DFT results

clean Si(100)-p(2×2) buckled-dimer surface after addition of 3.4 HCl per nm², recoil ejection of H from the surface, kick along the outward normal to the H atom, which has 1 H-Si bond to the surface and lies 0.52 Å below the highest atom, 1.18 nm² cell at 0 K / RPBE on r2SCAN geometries (remark: the same calculation in r2SCAN missed its lab check on differences between elements' cohesive energies) / energy cost of removing a neutral hydrogen atom with all atomic positions fixed 3.36 eV